According to PBEsol ΔSCF on r²SCAN+rVV10 geometries, a C atom (bonded to H, C and N; one of 2 alike) of intact adsorbed imidazole on dried amorphous SiO2, with strained, exposed Si and 1.4 free OH per nm² (coverage 0.69 per nm²) (remark: not checked against measurements; one small patch, and a learned potential made the glass; the surface is metastable, as it has a lower form) has a core-level C 1s binding-energy shift (relative to C bonded to H, C and N in gaseous imidazole, a mean over 2 such atoms) of 1.50 eV.